{"compound": "HfO6SnTi", "space_group": "No. 102", "method": "DFT (r2SCAN)", "modulus of rigidity [GPa]": 107, "E [GPa]": 276, "Poisson coefficient": 0.29, "ρ [g/cc]": 6.96, "bulk modulus B [GPa]": 219, "AU": 1.5}